Calculations on Ag1 Br1 Mg2 O6 (R3, #146) with DFT (r2SCAN) (remark: doubtful: the cell's symmetry or starting geometry may have kept it from a lower structure) yield a R at 589 nm of 28.46 %, an extinction coefficient at 589 nm of 1.292, a RI at 193 nm of 1.320 and an extinction coefficient at 193 nm of 1.670.
With PET-OMat-S (machine-learned potential), we obtain for Co3 Cu3 Fe2 (P-4m2, #115) a G_Hill of 69.31 GPa, a Young's modulus (Voigt–Reuss–Hill average) of 181.8 GPa, a second-order elastic constant C11 of 203.9 GPa, a second-order elastic constant C12 of 134.8 GPa, a second-order elastic constant C13 of 139.4 GPa and a second-order elastic constant C33 of 214.0 GPa.
With PBE0, we obtain for Cd1 Rb2 Si1 (Cmcm, #63) a calculated minimum direct energy gap of 1.441 eV.
With DFT (r2SCAN), we obtain for Ba7 In3 O2 (Cmmm, #65) a K0 of 33 GPa.
With MACE-MPA-0 (machine-learned potential), we obtain for Mo5 Ta6 W1 (Immm, #71) a lowest Γ-point phonon frequency excluding acoustic modes (imaginary reported as negative) of 111.6 cm^-1.
With EAM (force field), we obtain for Pt1 Ta1 W2 (Fm-3m, #225) a G_Hill of 91.28 GPa, a Young's modulus (Voigt–Reuss–Hill average) of 243.9 GPa, a second-order elastic constant C11 of 341.9 GPa, a second-order elastic constant C12 of 200.7 GPa, a second-order elastic constant C44 of 108.4 GPa and a ν (Hill average) of 0.336.
Calculations on As1 Co1 Cu1 (P4/nmm, #129) with DFT (LDA) (remark: doubtful: it includes the strain energy of another functional's geometry) yield an enthalpy of formation of -0.12 eV atom⁻¹.
With HISS, we obtain for rhombohedral dysprosium oxide fluoride a calculated band gap of 0.00 eV.